With optB88-vdW, we obtain for CsMgAgS2 in Cmme (remark: doubtful) a me* of 0.56 m0.

Calculations on CsMgP in P4/nmm, no. 129 with TPSS yield a me* of 0.43 m0.

With WC, we obtain for ordered AgInSe1.25S0.75 in P1, no. 1 a me* of 0.05 m0.

With PBEsol+D3(BJ), we obtain for ordered Sn0.5Si2.5N4 in Pm, no. 6 a me* of 0.64 m0.

Calculations on an isolated sheet of ordered WS1.4Se0.6 in Cm, no. 8 (2 layers) with HSE06+D3(BJ) yield a me* of 0.28 m0.

With DFT (PBEsol), we obtain for AuHLaP in P3m1, no. 156 (remark: doubtful: the gap is so narrow that the bands may be inverted) a me* of 0.60 m0.

With r2SCAN+D3(BJ), we obtain for an isolated sheet of ordered W0.5Mo0.5S0.5Se1.5 in Pm, no. 6 (2 layers) a me* of 0.45 m0.

With AM05, we obtain for GeO8Sn2Zn2 in C2/m, no. 12 a me* of 0.27 m0.

Calculations on zirconium tungstate in P-3m1, no. 164 with rev-vdW-DF2 yield a me* of 0.81 m0.

With r2SCAN+D3(BJ)-ATM, we obtain for YGaF6 in Fm-3m a me* of 0.61 m0.

Calculations on ordered In0.25Al0.5Ga0.25P0.5Sb0.5 in P1, no. 1 with HSE06 hybrid DFT (remark: doubtful) yield a me* of 0.19 m0.

With r2SCAN+rVV10, we obtain for F5NiY in C2/c, no. 15 (remark: not the ground state; doubtful) a me* of 3.60 m0.